Within r2SCAN+rVV10, RbNaGa2Br8 (No. 148) is found to have an effective mass of electrons in the (001) plane of 0.45 m0 and an electron effective mass along c of 0.64 m0.